DFT results

Compound	Space group	System	Method	Calculated band-gap energy [eV]
Co₃PdNi₆	P2₁/m, No. 11	(010)-oriented surface, 5.2 Å thick layer	HISS	0.0
ScHf₅C₆	-	film with its surfaces parallel to the (010) planes, ~10 Å thick ({110} of the parent cubic lattice), outermost Hf replaced by Ta	SCAN+rVV10	0.0